First-principles data

[r²SCAN+rVV10 shifted to the HSE06 gap] C12H8Cl2N4Pd (space group P2_1/c): direct absorption onset at α = 10 μm⁻¹ = 4.39 eV
[r²SCAN+rVV10] CuS (0001) [P6_3/mmc]/MgPSe3 (0001) [R-3] interface: shortest distance across the interface = 2.74 Å, interface dipole = 1.09 eV
[r2SCAN] Ba2HgWO6 (space group C2/m): EFG tensor eigenvalue Vzz for Hg = 3.22 ×10²¹ V/m², electric field gradient asymmetry η at the mercury nucleus = 0.36
[r2SCAN] Zr5Ti (space group P-62m): number of interstitial electrons per formula unit = 0.02
[r2SCAN] Rh3Ir (space group I4/mmm): EFG tensor eigenvalue Vzz for Ir = -0.46 ×10²¹ V/m², electric field gradient asymmetry η at the iridium nucleus = 0.00, Ir quadrupolar coupling constant CQ (absolute value) = 9.17 MHz, highest Ir NQR frequency = 4.59 MHz
[r2SCAN] Ti2Ni2IrPtGa2 (space group Pm): maximum ρλ over the transport axes = 26.0 ×10⁻¹⁶ Ω m², charge-current spin polarization Pj = -2 %
[r2SCAN] Ca2Pt3AuGe4 (space group P-4m2), Mössbauer hyperfine parameters of 197Au: quadrupole splitting ΔEQ of Au = 0.72 mm/s, EFG tensor eigenvalue Vzz for Au = 6.77 ×10²¹ V/m², electric field gradient asymmetry η at the gold nucleus = 0.00
[r2SCAN] LiGdPt4 (space group F-43m): EFG tensor eigenvalue Vzz for Pt = -24.8 ×10²¹ V/m², electric field gradient asymmetry η at the platinum nucleus = 0.00
[r2SCAN] Sr2MnPt2 (space group Immm): EFG tensor eigenvalue Vzz for Pt = -29.4 ×10²¹ V/m², electric field gradient asymmetry η at the platinum nucleus = 0.54
[r2SCAN] Li3SrMnN3 (space group R-3): Neel temperature = 29 K, mean-field ordering temperature = 377 K, paramagnetic Curie temperature θp = -382 K, width of the magnon spectrum = 36 meV, slowest spin-wave velocity vsw = 3.3 km s⁻¹
[r2SCAN] PdPt3Ga4 (space group R3): EFG tensor eigenvalue Vzz for Pt = 1.41 ×10²¹ V/m², electric field gradient asymmetry η at the platinum nucleus = 0.76
[r2SCAN] MnIrP (space group Pnma), 193Ir Mössbauer spectrum: quadrupole splitting ΔEQ of Ir = -1.30 mm/s, EFG tensor eigenvalue Vzz for Ir = -8.43 ×10²¹ V/m², electric field gradient asymmetry η at the iridium nucleus = 0.14